First-principles data

According to r2SCAN+rVV10 shifted to the HSE06 gap, C4H16Cl2N8NiS4 (space group I4) has an ordinary-ray index of refraction at a wavelength of 589 nm of 1.83 and a refractive index along the c axis at 589 nm of 1.78.

According to r2SCAN+rVV10 shifted to the HSE06 gap, Hf(H2PO4)(PO4)·2H2O (space group P21) has an index of refraction along b at a wavelength of 589 nm of 1.56, a refractive index at 589 nm nearly normal to the ab plane of 1.57 and a RI at 589 nm (vibration direction 8° from a) of 1.59.

According to r2SCAN shifted to the HSE06 gap, TlInF3 (thallium indium fluoride) (space group I4/mmm) has an ordinary-ray index of refraction at a wavelength of 589 nm of 1.84 and a refractive index along the c axis at 589 nm of 1.95.

According to r2SCAN+rVV10 shifted to the HSE06 gap, In2 Se1 Te2 (space group Cc) has an index of refraction along b at a wavelength of 589 nm of 3.31, a n(589 nm) at 9° from c of 3.35 and a refractive index at 589 nm for light polarized almost perpendicular to the bc plane of 3.38.

According to r2SCAN shifted to the HSE06 gap, Ca3AlAs3 (calcium aluminum arsenide) (space group Pnma) has an a-axis refractive index at 589 nm of 3.38, an index of refraction along b at a wavelength of 589 nm of 3.39 and a refractive index along the c axis at 589 nm of 3.39.

According to r2SCAN shifted to the HSE06 gap, La2Ti2O7 (lanthanum titanium oxide) (space group Cmc21) has an a-axis refractive index at 589 nm of 2.24, an index of refraction along b at a wavelength of 589 nm of 2.21 and a refractive index along the c axis at 589 nm of 2.24.

At the r2SCAN+rVV10 shifted to the HSE06 gap level, RbKP3 (rubidium potassium phosphide) (space group Fmmm) shows an a-axis refractive index at 589 nm of 3.13, an index of refraction along b at a wavelength of 589 nm of 2.25 and a refractive index along the c axis at 589 nm of 3.80.

At the r2SCAN+rVV10 shifted to the HSE06 gap level, Cd1 Ge1 K2 Te4 (space group I-42m) shows an ordinary-ray index of refraction at a wavelength of 589 nm of 3.05 and a refractive index along the c axis at 589 nm of 3.50.

According to r2SCAN shifted to the HSE06 gap, Am1 Cl1 O3 Ti1 (space group C2/m) has a n(589 nm) at 37° from c of 2.07, a RI at 589 nm (vibration direction 21° from a) of 2.15 and an index of refraction along b at a wavelength of 589 nm of 2.20.

At the r2SCAN+rVV10 shifted to the HSE06 gap level, Br4 Cs2 O2 Os1 (space group I4/mmm) shows an ordinary-ray index of refraction at a wavelength of 589 nm of 1.99 and a refractive index along the c axis at 589 nm of 2.08.

At the r2SCAN shifted to the HSE06 gap level, LiAgSe (lithium silver selenide) (space group Fddd) shows an a-axis refractive index at 589 nm of 2.60, an index of refraction along b at a wavelength of 589 nm of 2.60 and a refractive index along the c axis at 589 nm of 2.52.

At the r2SCAN+rVV10 shifted to the HSE06 gap level, As1 Ca1 Se3 (space group P21/c) shows a RI at 589 nm (vibration direction 13° from a) of 3.03, an index of refraction along b at a wavelength of 589 nm of 3.11 and a n(589 nm) at 47° from c of 3.28.

At the r2SCAN+rVV10 shifted to the HSE06 gap level, C10H6AgNO2 (space group P-1) shows a RI at 589 nm (vibration direction 38° from a) of 1.63, a refractive index for 589 nm light polarised at an angle of 31° to the b-axis of 2.04 and a n(589 nm) at 43° from c of 2.27.

At the r2SCAN+rVV10 shifted to the HSE06 gap level, Ag2 Cl4 F2 Tc1 (space group C2/m) shows a n(589 nm) at 38° from c of 2.04, a RI at 589 nm (vibration direction 42° from a) of 2.26 and an index of refraction along b at a wavelength of 589 nm of 2.36.

According to r2SCAN+rVV10 shifted to the HSE06 gap, AgUBr6 (silver uranium bromide) (space group P-31m) has an ordinary-ray index of refraction at a wavelength of 589 nm of 2.20 and a refractive index along the c axis at 589 nm of 2.51.

According to r2SCAN shifted to the HSE06 gap, BaCeW2N6 (barium cerium tungsten nitride) (space group Amm2) has an a-axis refractive index at 589 nm of 3.69, an index of refraction along b at a wavelength of 589 nm of 4.22 and a refractive index along the c axis at 589 nm of 3.75.

At the r2SCAN+U shifted to the HSE06 gap level, Cr1 Li4 O6 Sb1 (space group C2) shows a refractive index at 589 nm normal to the ab plane of 1.85, a refractive index for 589 nm light polarised at an angle of 5° to the b-axis of 1.92 and a RI at 589 nm (vibration direction 5° from a) of 1.92.

According to r2SCAN shifted to the HSE06 gap, Tl4Ba3O9 (thallium barium oxide) (space group R3) has an ordinary-ray index of refraction at a wavelength of 589 nm of 2.64 and a refractive index along the c axis at 589 nm of 2.82.

According to r2SCAN+rVV10 shifted to the HSE06 gap, CsRbNaP (cesium rubidium sodium phosphide) (space group P-3m1) has an ordinary-ray index of refraction at a wavelength of 589 nm of 3.19 and a refractive index along the c axis at 589 nm of 2.96.

At the r2SCAN+rVV10 shifted to the HSE06 gap level, CaCd3Br8 (calcium cadmium bromide) (space group R-3m) shows an ordinary-ray index of refraction at a wavelength of 589 nm of 2.00 and a refractive index along the c axis at 589 nm of 1.97.

At the r2SCAN+rVV10 shifted to the HSE06 gap level, C12H28N4O2P2 (space group P-1) shows a RI at 589 nm (vibration direction 13° from a) of 1.60, a n(589 nm) at 45° from c of 1.62 and a refractive index for 589 nm light polarised at an angle of 37° to the b-axis of 1.76.

At the r2SCAN shifted to the HSE06 gap + spin-orbit coupling level, Li2TlNpO6 (lithium thallium neptunium oxide) (space group R3) shows an ordinary-ray index of refraction at a wavelength of 589 nm of 2.48 and a refractive index along the c axis at 589 nm of 2.45.

According to r2SCAN+rVV10 shifted to the HSE06 gap, K2AuI (potassium gold iodide) (space group P21/m) has a refractive index along the c axis at 589 nm of 2.17, a refractive index along a* (λ = 589 nm) of 2.56 and an index of refraction along b at a wavelength of 589 nm of 3.74.

At the r2SCAN shifted to the HSE06 gap level, Hf2 N2 O1 (space group P1) shows a n(589 nm) at 6° from c of 2.53, a RI at 589 nm (vibration direction 13° from a) of 2.67 and a refractive index at 589 nm nearly normal to the ac plane of 2.70.